DFT results

We ran r2SCAN on an O atom (bonded to 1 In, 2 Ga and 1 Zn at 1.86 to 2.29 Å) in a-InGaZnO$_{4}$ (low density, 5.53 g/cc) (defect-free, quenched sample 4) (remark: such values missed their lab check; a learned potential made the glass) and found that its quadrupole coupling C_Q of ¹⁷O is -1.70 MHz and its field-gradient asymmetry η is 0.53. We ran HSE06 on r²SCAN geometries on an O atom (bonded to 2 In and 1 Ga; 3.84 Å from the defect) at interstitial H (charge -1; as H on metal; nearest metals In at 1.8 Å, In at 2.0 Å, In at 2.9 Å, In at 3.0 Å and Ga at 3.0 Å) in amorphous InGaZnO_x (In/Ga/Zn molar ratio 4/1/1) (remark: such values missed their lab check; a learned potential made the glass; usually not the lowest form at this charge) and found that its quadrupole coupling C_Q of ¹⁷O is 5.48 MHz.